At the MS-PBEl level, V_Mg (q = 0) (12-fold site) in monoclinic SrMg8Zn4 [C2/m, No. 12] (26-atom cell) shows an electronic DOS in a window of about ±0.4 eV centered on the Fermi energy of 0.402 states/eV per atom.

At the r²SCAN level, V_Zr (q = 0) in cubic Zr4Ni7Ge6 [Im-3m, No. 229] (34-atom cell, from the pure elements) shows an E_f of 2.90 eV.